Within GGA-PBEsol, Ga incorporated on the Si sublattice (site 4 of 8) in monoclinic Si₈CGe₇ (Pm, No. 6) (12.5% Ga doping) is found to have a density of states within about 0.4 eV of the Fermi energy of 0.163 states/eV per atom.